Fe2RhZr3 [P4/mmm], (101)-oriented surface, 12.0 Å thin film by hybrid DFT (HSE06) => calculated band gap 0.00 eV
Cs2CoSe2F [P-3m1] by DFT-PBEsol => calculated band gap 0.72 eV
At2Pb [R-3m] by DFT-PBEsol => calculated band gap 1.46 eV
Co4Ga3V, slab cut parallel to the (100) plane, thickness ≈ 8 Å, indexed as {110} in the underlying cubic cell, Ir substituted for the outermost Co by DFT (LDA) => calculated band gap 0.00 eV